Computed values

Tb2Rh3Sn5 [Cmc21] / DFT-r2SCAN / E$_{form}$: -0.76 eV/atom
Sr3Si2As4 [C2/c] / r2SCAN+rVV10 / E$_{form}$: -1.01 eV/atom
In$_{3}$Al$_{8}$BiSb$_{12}$ [P1] / HSEsol / E$_{form}$: -0.18 eV/atom
Co$_{11}$ZnGa$_{24}$ [I4/mmm] / DFT-r2SCAN / E$_{form}$: -0.16 eV/atom
Bi15V16AsO64 [I-4m2] / DFT-r2SCAN / E$_{form}$: -2.08 eV/atom
CdZn$_{2}$S$_{3}$ [Cc] / DFT-r2SCAN / E$_{form}$: -0.92 eV/atom
KLiMgTe$_{2}$ [P2/m] / DFT-r2SCAN / E$_{form}$: -1.23 eV/atom
GaNaTe2 [I4/mcm] / r2SCANh / E$_{form}$: -0.75 eV/atom
Cs$_{2}$SCl$_{6}$ [Fm$\bar{3}$m] / r2SCAN+rVV10 / E$_{form}$: -1.31 eV/atom
EuGd$_{2}$BeO$_{5}$ [P2$_{1}$/c] / DFT-r2SCAN / E$_{form}$: -3.42 eV/atom
Na2Sr6Ni [Fm-3m] / r2SCAN+rVV10 / E$_{form}$: 0.03 eV/atom
Eu2MgZn [P4/mmm] / r2SCAN+rVV10 / E$_{form}$: -0.20 eV/atom
Pr$_{2}$Pd$_{3}$Al$_{5}$ [Ibam] / DFT-r2SCAN / E$_{form}$: -0.82 eV/atom
Zr7SnMo8O32 [I-4] / r2SCAN+U / E$_{form}$: -2.78 eV/atom
Hf$_{4}$ZrC$_{4}$ [I4/m] / DFT-r2SCAN / E$_{form}$: -0.99 eV/atom
CaYO$_{2}$(O$_{2}$) [Cm] / DFT-r2SCAN / E$_{form}$: -2.59 eV/atom
SrBe(AsO$_{4}$)F [Cc] / r2SCAN+rVV10 / E$_{form}$: -2.66 eV/atom
Sr$_{2}$YNbO$_{6}$ [P2$_{1}$/c] / DFT-r2SCAN / E$_{form}$: -3.40 eV/atom
Ba$_{16}$Al$_{31}$SbO$_{64}$ [P1] / DFT-r2SCAN / E$_{form}$: -3.27 eV/atom
MgCdSi$_{2}$Sb$_{4}$ [I$\bar{4}$] / DFT-r2SCAN / E$_{form}$: -0.06 eV/atom
HgZn$_{7}$Ta$_{8}$O$_{28}$ [C2] / r2SCANh / E$_{form}$: -2.45 eV/atom
LiSr2Ga7 [C222] / DFT-r2SCAN / E$_{form}$: -0.50 eV/atom
CsCd$_{4}$As$_{3}$ [P4/mmm] / DFT-r2SCAN / E$_{form}$: -0.37 eV/atom
Mn2CoGe5 [P-4n2] / DFT-r2SCAN / E$_{form}$: 0.07 eV/atom